[DD-RSH-CAM] rutile GeO2 in P42/mnm, interstitial Au (remark: a lower state may be missing; a further charge may be stable; this method missed its lab check): highest stable defect charge state = 5 e, lowest charge state that is stable = 0.00 e
[DFT-HSE06] BiSbTe3 in P2/m, substitutional Be impurity at the Sb site (Be_{Sb}), ordered alloy (remark: this method missed its lab check): highest stable defect charge state = 0.00 e, lowest charge state that is stable = -1 e
[DD-RSH-CAM] Zn4SeS3 in P-43m, interstitial Ag, an ordered alloy (remark: a lower state may be missing; a further charge may be stable; this method missed its lab check): highest stable defect charge state = 1 e, lowest charge state that is stable = -1 e
[DD-RSH-CAM] ordered Mg0.25Zn0.75Se in P-43m, substitutional Ta impurity at the Zn site (Ta_{Zn}), ordered alloy: highest stable defect charge state = 3 e, lowest charge state that is stable = 0.00 e
[DD-RSH-CAM] ordered In0.25Al0.75P in P-43m, substitutional Nb impurity at the Al site (Nb_{Al}), ordered alloy (remark: a charge may not be stable): highest stable defect charge state = 2 e
[DFT-HSE06] ordered Hf0.5Zr0.5O2 in Cmmm, substitutional Pt impurity at the Hf site (Pt_{Hf}): highest stable defect charge state = 2 e, lowest charge state that is stable = -4 e
[DD-RSH-CAM] cubic zinc sulfide, substitutional Y impurity at the Zn site (Y_{Zn}) (remark: this method missed its lab check): highest stable defect charge state = 1 e
[DD-RSH-CAM] ordered Sc0.125Al0.875N in Cm, substitutional Nb impurity at the Al site (Nb_{Al}), ordered alloy, Wyckoff position 2a, coordinated by 4 N at an average distance of 1.91 Å: highest stable defect charge state = 2 e
[DD-RSH-CAM] ordered AlSb0.5As0.5 in P-4m2, C at an interstitial site (C_{i}), ordered alloy (remark: a lower state may be missing; this method missed its lab check): highest stable defect charge state = 1 e, lowest charge state that is stable = -1 e
[r²SCAN with HSE06 band edges] tausonite (strontium titanate), substitutional Ce impurity at the Sr site (Ce_{Sr}) (remark: a further charge may be stable; not checked against measurements): highest stable defect charge state = 2 e, lowest charge state that is stable = 0.00 e
[DD-RSH-CAM] B-Nb2O5 in C2/c, Br on O's site, on the 4e site with 2 Nb neighbours at a mean 1.93 Å (remark: a further charge may be stable; this method missed its lab check): highest stable defect charge state = 7 e, lowest charge state that is stable = 0.00 e
[DD-RSH-CAM] c-boron nitride, substitutional Sc impurity at the B site (Sc_{B}): highest stable defect charge state = 1 e, lowest charge state that is stable = 0.00 e
[DFT-HSE06] bromellite (beryllium oxide), C at an interstitial site (C_{i}) (remark: a lower state may be missing; this method missed its lab check): highest stable defect charge state = 4 e, lowest charge state that is stable = -2 e
[r²SCAN+rVV10 with HSE06 band edges] rock-salt lead selenide, Si at an interstitial site (Si_{i}) (remark: a further charge may be stable; a lower state may be missing; this method missed its lab check): highest stable defect charge state = 4 e, lowest charge state that is stable = 0.00 e
[r²SCAN with HSE06 band edges] wurtzite ZnO in P63mc, P on O's site (remark: a further charge may be stable; this method missed its lab check): highest stable defect charge state = 5 e, lowest charge state that is stable = -1 e
[r²SCAN with HSE06 band edges] orthorhombic perovskite lead zirconate in Pbam, C at an interstitial site (C_{i}) (remark: a lower state may be missing; a further charge may be stable): highest stable defect charge state = 4 e, lowest charge state that is stable = -2 e
[r²SCAN+rVV10 with HSE06 band edges] rock-salt lead sulfide, substitutional Au impurity at the Pb site (Au_{Pb}) (remark: this method missed its lab check): highest stable defect charge state = 0.00 e, lowest charge state that is stable = -1 e
[DD-RSH-CAM] ordered Ge0.25Si0.75 in P-4m2, substitutional Ce impurity at the Si site (Ce_{Si}), chemically ordered alloy, 2g lattice site, coordination shell of 2 Si and 2 Ge with mean radius 2.38 Å (remark: this method missed its lab check): highest stable defect charge state = 1 e, lowest charge state that is stable = -1 e
[r²SCAN+rVV10 with HSE06 band edges] zinc-blende CdTe in F-43m, In on Cd's site (remark: this method missed its lab check): highest stable defect charge state = 1 e, lowest charge state that is stable = 0.00 e
[DFT-HSE06] wurtzite InN in P63mc, Mn on In's site (remark: a further charge may be stable; this method missed its lab check): highest stable defect charge state = 2 e, lowest charge state that is stable = 0.00 e